First-principles data

LaGa2Sb (P4/mmm) / SevenNet-l3i5 (machine-learned potential) / compression modulus 54 GPa
BaCu2Al (R-3m) / vdW-DF3-opt2 / cell volume per atom 22 Å³/atom
rhombohedral Se6Sn5 (R-3m, no. 166), -1% biaxial strain in the (0001) plane / r²SCAN+rVV10 / density of states N(E) averaged over approximately EF ± 0.4 eV 0.404 states/eV per atom / E(ε) − E(0) 1.253 meV/atom / mean in-plane normal stress in the tension-positive convention -0.707 GPa
cubic AlNi2Ti (Fm-3m, no. 225), -0.8% biaxial strain in the (001) plane / LAK / cell volume per atom 13 Å³/atom